Formula, Case, Functional, Remark, Result
α-cristobalite SiO2(101) with 4.9 single silanols per nm², "reaction O-H* + SiPh(OMe)3 → O-SiPh(OMe)2* + MeOH (first ligand exchange), 1.63 nm² cell", RPBE//r2SCAN+rVV10, not checked against measurements, "adsorption energy before reaction (negative if bound) 0.05 eV; reaction energy (from the separated reactants to the separated products) -0.09 eV; reaction energy (from the separated reactants to the separated products, at the best site found) -0.17 eV; reaction energy (from the separated reactants to the adsorbed products, before desorption) -0.13 eV; desorption energy of the gaseous product 0.04 eV"
"strained Si(001)-2x1:H (−3.0% in-plane, negative for compression)", "reaction Si2H6(g) + H* → SiH3* + SiH4(g) (exchange with a surface group; the molecule's Si atom gives one of its own H atoms to the leaving group, and takes the surface's) at a surface Si atom, surface cell area 2.22 nm²", r2SCAN+rVV10, not checked against measurements, "adsorption energy before reaction (negative if bound) -0.29 eV; reaction energy (from the separated reactants to the separated products) -0.28 eV; reaction energy (from the separated reactants to the adsorbed products, before desorption) -0.43 eV; desorption energy of the gaseous product 0.15 eV"
β-ZrF4 (100) surface, "ligand transfer F* + Si(CH3)4 → CH3* + SiF(CH3)3, which hands CH3 to a top Zr atom (originally bonded to 6 F), surface unit cell of 1.54 nm²", ωB97M-V//r2SCAN+rVV10, not checked against measurements, "adsorption energy before reaction (negative if bound) -0.53 eV; reaction energy (from the separated reactants to the separated products) 0.72 eV; reaction energy (from the separated reactants to the adsorbed products, before desorption) -0.31 eV; desorption energy of the gaseous product 1.02 eV"
clean Si(001)-2×1, "reaction AsH3(g) → AsH2* + H* (dissociative adsorption) at neighbouring atoms of two dimers in one row (bare Ge and bare Ge), 2.36 nm² cell", HSE06-D3(BJ)//r2SCAN+rVV10, not checked against measurements, adsorption energy before reaction (negative if bound) -1.04 eV
Ge(100)(2×1) with two H atoms per dimer (one on each Ge), "etch step (*Ge)2(*GeH)GeH + HCl(g) → (*Ge)2GeHCl + *GeH2 (HCl breaking the Ge-Ge dimer bond), 1.28 nm² supercell", HSE06-D3(BJ)//r2SCAN+rVV10 with a ωB97M-V cluster correction, not checked against measurements, adsorption energy before reaction (negative if bound) -0.16 eV; reaction energy (from the separated reactants to the product) -0.61 eV
"clean Si(001)-2×1, with one C atom just under the site", "reaction SiH2Cl2(g) → SiHCl2* + H* (dissociative adsorption) at the two atoms of one dimer (bare Si and bare Si), 2.36 nm² cell", RPBE//r2SCAN+rVV10, not checked against measurements, adsorption energy before reaction (negative if bound) 0.22 eV; reaction energy (from the separated reactants to the product) -1.74 eV
clean GaN(000-1)-2×2 with Ga adatoms, "reaction GeH4(g) → GeH3* + H* (dissociative adsorption; GeH3 goes to the Ga adatom and H to the N rest atom) at an adatom and the nearest rest atom (bare Ga and bare N), 1.05 nm² cell", r2SCAN+rVV10, not checked against measurements, adsorption energy before reaction (negative if bound) -0.53 eV; reaction energy (from the separated reactants to the product) -3.23 eV
"fluorinated rutile GeO2(110), with 5.6 terminal F and 5.6 bridging F per nm²", "etch step *GeF2 + HCl(g) → *GeF2-Cl + H (on 1 O) (HCl splitting its H-Cl bond), at a site with one Ge that starts bonded to O at 1.84, O at 1.84, O at 1.86, O at 1.86, F at 1.92 and F at 1.92 Å, 1.07 nm² cell", HSE06-D3(BJ)//r2SCAN+rVV10, not checked against measurements; sensitive to the slab's thickness, adsorption energy before reaction (negative if bound) -0.27 eV
hydroxylated monoclinic HfO2(-111) with 2.3×10¹⁴ cm⁻² terminal and 2.3×10¹⁴ cm⁻² bridging OH groups, "reaction O-Hf(NMe2)3* + H2O → O-Hf(NMe2)2(OH)* + HNMe2 (co-reactant's ligand exchange; following O-H* + Hf(NMe2)4 → O-Hf(NMe2)3* + HNMe2; the grafted Hf is bonded to two O of the surface), surface cell area 1.31 nm²", RPBE//r2SCAN+rVV10, not checked against measurements, "adsorption energy before reaction (negative if bound) -0.61 eV; reaction energy (from the separated reactants to the separated products) -0.91 eV; reaction energy (from the separated reactants to the adsorbed products, before desorption) -0.84 eV; desorption energy of the gaseous product -0.07 eV"
β-Si3N4(0001) bearing 6.0 NH2 groups and 6.0 NH groups per nm², "reaction N-H* + SiMe2(NMe2)2 → N-SiMe(NMe2)2* + CH4 (first ligand exchange), surface cell area 1.50 nm²", ωB97M-V//r2SCAN+rVV10, not checked against measurements, "adsorption energy before reaction (negative if bound) -0.64 eV; reaction energy (from the separated reactants to the separated products) -1.17 eV; reaction energy (from the separated reactants to the adsorbed products, before desorption) -1.40 eV; desorption energy of the gaseous product 0.22 eV"
"fluorinated α-Al2O3(0001), with 15.3 F per nm²", "ligand transfer F* + Zn(CH3)2 → CH3* + ZnF(CH3), which hands CH3 to a top Al atom (originally bonded to 3 O and 3 F), 1.37 nm² cell", HSE06-D3(BJ)//r2SCAN+rVV10, not checked against measurements, "adsorption energy before reaction (negative if bound) -0.37 eV; reaction energy (from the separated reactants to the separated products, in the surface's lowest form found) 1.72 eV"
pristine anatase TiO2(101), "etch step CH3Cl(g) → CH3 (on 1 O) + Cl (on 1 Ti) (CH3Cl breaking its C-Cl bond), surface unit cell of 1.16 nm²", RPBE//r2SCAN+rVV10, not checked against measurements, adsorption energy before reaction (negative if bound) 0.05 eV; reaction energy (from the separated reactants to the product) 0.08 eV
bare Al(111), "reaction Hf(NMe2)4 → Hf(NMe2)3* + NMe2* (dissociative adsorption), 1.10 nm² cell", RPBE//r2SCAN+rVV10, not checked against measurements, "adsorption energy before reaction (negative if bound) 0.57 eV; reaction energy (from the separated reactants to the product) 1.10 eV; reaction energy (from the separated reactants to the product, at the best site found) 0.76 eV"
adsorbate-free monoclinic ZrO2(-111), "reaction Hf(NMe2)4 → Hf(NMe2)3* + NMe2* (dissociative adsorption), surface cell area 1.33 nm²", ωB97M-V//r2SCAN+rVV10, not checked against measurements, "adsorption energy before reaction (negative if bound) -4.11 eV; reaction energy (from the separated reactants to the product) -3.49 eV; reaction energy (from the separated reactants to the product, at the best site found) -4.33 eV"
clean (111) face of In2O3 in the bixbyite structure, "etch step CHF3(g) → CHF2 (on 1 O) + F (on 2 In) (CHF3 breaking its C-F bond), 1.78 nm² supercell", r2SCAN+rVV10, not checked against measurements, adsorption energy before reaction (negative if bound) -0.63 eV; reaction energy (from the separated reactants to the product) -2.26 eV
MgCl2(10-14), "ligand transfer Cl* + Sn(acac)2 → acac* + SnCl(acac), which hands acac to a top Mg atom (originally bonded to 5 Cl), 1.56 nm² cell", HSE06-D3(BJ)//r2SCAN+rVV10, not checked against measurements, "adsorption energy before reaction (negative if bound) -1.79 eV; reaction energy (from the separated reactants to the separated products) -0.65 eV; reaction energy (from the separated reactants to the adsorbed products, before desorption) -1.28 eV; desorption energy of the gaseous product 0.62 eV"
MgF2(110), "ligand transfer F* + SiCl2(CH3)2 → Cl* + SiFCl(CH3)2, which hands Cl to a top Mg atom (originally bonded to 5 F), 1.58 nm² cell", HSE06-D3(BJ)//r2SCAN+rVV10, not checked against measurements, "adsorption energy before reaction (negative if bound) -1.10 eV; reaction energy (from the separated reactants to the adsorbed products, before desorption) -0.99 eV"
bare Cu2O(111), "ligand transfer O* + SF4 → O-SF3* + F*, which hands F to a top Cu atom (originally bonded to 1 O), 1.24 nm² cell", r2SCAN+rVV10, not checked against measurements, "adsorption energy before reaction (negative if bound) -0.99 eV; reaction energy (from the separated reactants to the product, at the best site found) -0.93 eV"
"AlN(10-10) with Al-NH2 and N-H surface groups, one on each top Al and N atom", "reaction N-H* + Hf(NEtMe)4 → N-Hf(NEtMe)3* + HNEtMe (first ligand exchange), surface cell area 0.93 nm²", RPBE//r2SCAN+rVV10, not checked against measurements, "adsorption energy before reaction (negative if bound) 1.42 eV; reaction energy (from the separated reactants to the separated products) 0.76 eV; reaction energy (from the separated reactants to the separated products, at the best site found) 0.81 eV; reaction energy (from the separated reactants to the adsorbed products, before desorption) 2.14 eV; desorption energy of the gaseous product -1.39 eV"
adsorbate-free MgO(100), "reaction SiMe3(NMe2) → SiMe3* + NMe2* (dissociative adsorption), surface cell area 1.41 nm²", HSE06-D3(BJ)//r2SCAN+rVV10, not checked against measurements, adsorption energy before reaction (negative if bound) -1.13 eV; reaction energy (from the separated reactants to the product) -0.07 eV
clean GaP(110), "reaction Ga(CH3)3(g) → Ga(CH3)2* + CH3* (dissociative adsorption; Ga(CH3)2 goes to the P atom and CH3 to the Ga atom) at two bonded surface atoms (bare Ga and bare P), 1.25 nm² cell", rev-vdW-DF2//r2SCAN+rVV10, not checked against measurements, adsorption energy before reaction (negative if bound) -0.94 eV; reaction energy (from the separated reactants to the product) -1.33 eV
"a-Ta2O5 surface, OH coverage 4.7 nm⁻²", "reaction O-H* + TiCl4 → O-TiCl3* + HCl (first ligand exchange), surface cell area 1.27 nm²", r2SCAN+rVV10, not checked against measurements; one patch of a glass that a learned potential made, "adsorption energy before reaction (negative if bound) -1.23 eV; reaction energy (from the separated reactants to the separated products) -0.62 eV; reaction energy (from the separated reactants to the separated products, at the best site found) -0.94 eV; reaction energy (from the separated reactants to the adsorbed products, before desorption) -1.10 eV; desorption energy of the gaseous product 0.47 eV"